{"compound": "dissociation of adsorbed HCOOH into COOH* and H* on Ru(10-15) carrying 0.6 p-cymene per nm²", "system": "1.69 nm² cell, cymene: p-cymene", "method": "r²SCAN+rVV10//rev-vdW-DF2", "remark": "the same calculation in rev-vdW-DF2 missed its lab check on clean surfaces' barriers; an adsorbed state may be short-lived; the search may have missed a lower arrangement of the layer", "activation barrier from the adsorbed reactant [eV]": 0.45}
{"compound": "the reaction RhO(CH2CHCHCH2)* → Rh(CH2CHCHCH2)* + O* on Rh(100)", "method": "rev-vdW-DF2", "remark": "this method missed its lab check", "activation barrier from the adsorbed reactant [eV]": 0.21}
{"compound": "splitting of surface-bound Ta(CH3)2(NH)Cl into surface-bound Ta(CH3)(NH)Cl and CH3 on the nitrogen-terminated (10-11) face of the epsilon phase of TaN", "method": "optB88-vdW//rev-vdW-DF2", "remark": "the same calculation in rev-vdW-DF2 missed its lab check", "activation barrier from the adsorbed reactant [eV]": 0.62}
{"compound": "reaction WCl6* → WCl5* + Cl* on Si-terminated tetragonal WSi2(112) precovered with 4.8 CH3 per nm²", "system": "periodic surface cell of 1.24 square nanometres", "method": "r²SCAN+rVV10//rev-vdW-DF2", "remark": "the same calculation in rev-vdW-DF2 missed its lab check on clean surfaces' barriers; includes a transfer of charge that depends on the cell, and is probably overstated; the barrier may be too high, as the path starts above the reactants' lowest state; the layer rearranges into a higher form than its reference, and a lower one may exist", "activation barrier from the adsorbed reactant [eV]": 0.64}